First-principles data

formula; case; method; remark; Eb/n relative to isolated adatoms (positive = attractive) [eV]; energy to remove one atom from the cluster as an isolated adatom [eV]
cluster of 5 Cu atoms on Si(100)-(2×1) whose dimers each bear one NH₂ group and one H atom, with the NH₂ groups confined to one side of the row; lowest-energy geometry found, no chemical reaction with the support; PBEsol; "the same calculation in r2SCAN+rVV10 missed its lab check; an atom lies within the surface; may include a change of the surface itself; includes the cost of raising sunken adatoms to the surface; rests on an intact structure that is metastable against reacting with the surface"; 0.52; 0.74